Computed values

Cd5S2Se2Te (100) surface [I-4m2], 8.6-Å-thick slab | SevenNet-0 (machine-learned potential) | surface energy: 0.25 J/m2